## Si(100)-(2×1), with one Br on each dimer atom, etch step (*Si)2(*SiBr)SiBr + F(g) → (*Si)2SiBrF + *SiBr• (F• breaking the Si-Si dimer bond), 1.18 nm² cell
r2SCAN+rVV10 results
remark: other bonds change too
reaction ZPE change, ΔZPE_rxn (product minus separated reactants): 0.06 eV